Calculated properties

When an O atom (bonded to H and C, and to Hf of the surface; donating an H bond to Cl) of intact adsorbed MeOH on chlorine-terminated monoclinic HfO2(-111) with 2.3 terminal and 6.9 bridging Cl atoms per square nanometre (0.76 nm⁻² coverage) is calculated with r2SCAN ΔSCF on r2SCAN+rVV10 geometries (remark: its lab check passed, but had no case like this), the O 1s core ionization energy (relative to the vacuum level of the surface with no adsorbate, calibrated using one experimental peak) is 538.93 eV, the binding energy offset of the oxygen 1s photoemission peak from the substrate's own peak is 1.88 eV, the initial-state contribution to the substrate-referenced oxygen 1s binding-energy shift is 0.50 eV and the O 1s core-level shift from the substrate line (final-state part only) is 1.38 eV.
We ran r2SCAN ΔSCF on r2SCAN+rVV10 geometries on a surface O atom (bonded to 3 Al; 2.3 Å below the adsorbate-free surface's top heavy atom) beside the adsorbed product of the step O-H* + ZrCp(NMe2)3 → O-Zr(C5H5)(NMe2)2* + HNMe2 on hydroxylated α-Al2O3(0001), with 5.1 terminal OH and 5.1 bridging OH per nm² (coverage 0.73 per nm²) (remark: its lab check passed, but had no case like this; the product may have lower forms) and found that its O 1s core ionization energy (relative to the vacuum level of the surface with no adsorbate, calibrated using one experimental peak) is 536.15 eV, its binding energy offset of the oxygen 1s photoemission peak from the substrate's own peak is -0.37 eV, its initial-state contribution to the substrate-referenced oxygen 1s binding-energy shift is -0.55 eV and its O 1s core-level shift from the substrate line (final-state part only) is 0.18 eV.
We ran r2SCAN ΔSCF on r2SCAN+rVV10 geometries on a surface O atom (bonded to H and Si, and to Sr of the adsorbate; 0.1 Å above the adsorbate-free surface's top heavy atom; one of 2 alike) beside intact adsorbed SrCp2 on α-cristobalite SiO2(101) surface with 4.9 single silanol groups per nm² (0.61 nm⁻² coverage) (remark: its lab check passed, but had no case like this) and found that its O 1s core ionization energy (relative to the vacuum level of the surface with no adsorbate, calibrated using one experimental peak) is 538.67 eV, its binding energy offset of the oxygen 1s photoemission peak from the substrate's own peak is 0.70 eV, its initial-state contribution to the substrate-referenced oxygen 1s binding-energy shift is 0.33 eV and its O 1s core-level shift from the substrate line (final-state part only) is 0.37 eV.
When a surface O atom (bonded to 2 Zr, and to Si of the adsorbate; level with the adsorbate-free surface's top heavy atom) beside intact adsorbed trisilylamine on clean monoclinic ZrO2(-111) surface (0.75 nm⁻² coverage) is calculated with r2SCAN ΔSCF on r2SCAN+rVV10 geometries (remark: its lab check passed, but had no case like this; at best metastable, as a reacted form is lower), the O 1s core ionization energy (relative to the vacuum level of the surface with no adsorbate, calibrated using one experimental peak) is 535.14 eV, the binding energy offset of the oxygen 1s photoemission peak from the substrate's own peak is -0.01 eV, the initial-state contribution to the substrate-referenced oxygen 1s binding-energy shift is -0.49 eV and the O 1s core-level shift from the substrate line (final-state part only) is 0.48 eV.